Computed values

LDA predicts that trigonal CdMgS₄Zn₂ (P3m1, #156) (+0.5% biaxial strain in the (0001) plane) has a calculated band gap of 1.6 eV.
GGA-PBEsol predicts that CuInSn (I4mm) has a calculated band gap of 0.0 eV.